DFT results

Calculations on a crystal of WSe2 grown at anion share 0.3 and a temperature of 1050 °C, with tantalum doping of 10^17.4 per cm³ with VASP (PBEsol) (remark: an upper limit) yield a log₁₀ of the charge carried by compensating defects in e per cm³ of 12.